compound & symmetry & theory & result \\
\hline
monoclinic In3BP2Sb2 & No. 6 & r²SCAN & average of the 4 shortest interatomic distances from the B site 2.043 Å \\
tetragonal TaRu2Al5 intermetallic & No. 139 & r2SCAN+rVV10 & electronic DOS in a window of about ±0.2 eV centered on the Fermi energy 0.597 states/eV per atom \\